DFT results

- non-crystalline Si$_{0.8}$B$_{0.2}$O$_{0.438}$N$_{0.975}$: r2SCAN meta-GGA (remark: a learned potential made the glass) static k value 6.933